Computed values

Calculations on SrGeSe2 in P21/c, No. 14 with HISS yield a computed band gap by HISS of 2.16 eV and a computed excess of the least direct gap over the band gap by HISS of 0.00 eV.
Calculations on Sc2TeO6 in P321, No. 150 with HISS yield a computed band gap by HISS of 5.89 eV and a computed excess of the least direct gap over the band gap by HISS of 0.10 eV.
Calculations on InGeS3 in P-31m, No. 162 with HISS yield a computed band gap by HISS of 2.33 eV and a computed excess of the least direct gap over the band gap by HISS of 0.78 eV.
Calculations on MgGeAs2 in I-42d, No. 122 with HISS yield a computed band gap by HISS of 1.88 eV and a computed excess of the least direct gap over the band gap by HISS of 0.00 eV.